First-principles data

C on Al's site next to Zn on Al's site in α-Al2O3 (R-3c) (charge -1, spin 1/2, about C1 symmetry, nucleus: Al with 6 O at 1.75 to 2.12 Å, 3.09 Å from the atom with the most spin) was studied in HSE06 (remark: the sign means little, as η is near 1), where its ²⁷Al quadrupolar coupling constant equals -7.80 MHz and its ηQ equals 0.90.

Ru on Al's site in wurtzite AlN (P63mc) (charge -2, spin 3/2, about C3v symmetry, nucleus: Al with 4 N at 1.87 to 1.91 Å, 5.26 Å from the atom with the most spin, mean of 6 alike) was studied in r2SCAN on HSE06 geometries, where its ²⁷Al quadrupolar coupling constant equals 2.22 MHz and its ∫(ρ↑ − ρ↓) dV over the atom's Voronoi cell equals 0.002 electrons.